Calculated properties

Crystal	Space group	System	Method	Result
InAuLa(010) surface	Pnma	thickness t = 9.6 Å	DFT-PBEsol	density of states within about 0.2 eV of the Fermi level 0.581 states/eV per atom
Cu2NiCo4(11-20) surface	R-3m	thickness t = 4.9 Å	DFT-r2SCAN	density of states within about 0.2 eV of the Fermi level 0.764 states/eV per atom; spin polarisation near the Fermi level -55.33 %; largest spin moment on one atom 2.011 μB
SnZnCa	F-43m	-	r²SCAN+D3(BJ)-ATM	density of states within about 0.2 eV of the Fermi level 0.109 states/eV per atom
Zn3NiZr4	P4/mmm	-	SCAN+rVV10	density of states within about 0.2 eV of the Fermi level 0.803 states/eV per atom